Computed values

Calculations on a tin dopant on a tantalum site in TaS2 (tantalum disulfide) (R-3m, rhombohedral) (1 in 8) with r2SCAN+rVV10 yield a density of states N(E) averaged over approximately E_F ± 0.4 eV of 0.455 states/eV per atom.
Calculations on the (11-20) face of Fe (iron) (P6/mmm, hexagonal) (3.8 Å film) with GGA-PBEsol yield an electron work function of 4.72 eV. In experiments on Fe (Im-3m), the work function is 4.67 eV.
Calculations on a neutral interstitial hydrogen atom in ordered Si0.5Ge0.5 (R3, rhombohedral) (48-atom cell, Si-rich) with GGA-PBEsol (remark: doubtful) yield a formation energy of 1.00 eV.
Calculations on a nickel dopant on a lithium site (site 1 of 2) in wurtz-kesterite Li2ZnGeSe4 (1 in 8) with PET-OMat-S (machine-learned potential) yield a substitution energy of 2.49 eV.
Calculations on a (100)-oriented KMoPO5Cl surface (P4/nmm, tetragonal) (9.7 Å film) with HSE06 yield an E_vac − E_VBM of 6.48 eV.
Calculations on MgHfPt2Sb2 (I-42d) with PET-OMAD-S (machine-learned potential) yield an elastic modulus C44 of 53.97 GPa, a polycrystalline Poisson's ratio ν (Hill average) of 0.318, an isotropic aggregate V_P of 3.889 km s⁻¹, a transverse sound velocity v_t of the polycrystalline aggregate of 2.009 km s⁻¹ and a Debye temperature from elastic constants of 242.8 K.
Calculations on a (100)-oriented Sc4FeCo3 surface (I4/mmm, tetragonal) (10.8 Å film) with HSE06 yield a density of states N(E) averaged over approximately E_F ± 0.2 eV of 0.320 states/eV per atom, a degree of spin polarisation around E_F of 28.85 % and a largest atomic spin magnetic moment of 2.865 Bohr magnetons.
Calculations on Mg2GePbP4 (I-4, tetragonal) with GGA-PBEsol yield an elastic modulus C44 of 36.69 GPa, a polycrystalline Poisson's ratio ν (Hill average) of 0.314, an isotropic aggregate V_P of 4.935 km s⁻¹, a transverse sound velocity v_t of the polycrystalline aggregate of 2.571 km s⁻¹ and a Debye temperature from elastic constants of 296.8 K.
With r²SCAN, we obtain for the (100) surface of YAuO (P4/nmm) (7.6 Å film) an average nearest-neighbour interatomic distance of 2.400 Å, a film thickness t from the outermost nuclear positions of 5.856 Å and a smallest interatomic separation of 2.126 Å.
With HSE06, we obtain for a neutral platinum-on-niobium antisite defect (site 2 of 6) in Nb14PtSn (Cmmm, orthorhombic) (32-atom cell, from the pure elements) (remark: doubtful: it includes the strain energy of another functional's geometry) a formation energy of -1.60 eV.
Calculations on a (0001)-oriented Mg2Sc3Pd4 surface (P-3m1, trigonal) (8.7 Å film) with r2SCAN+SOC yield a density of states N(E) averaged over approximately E_F ± 0.2 eV of 0.649 states/eV per atom.
With GGA-PBEsol, we obtain for a neutral Sn interstitial in SnGe3 (R3m) (32-atom cell) a density of states N(E) averaged over approximately E_F ± 0.4 eV of 0.184 states/eV per atom.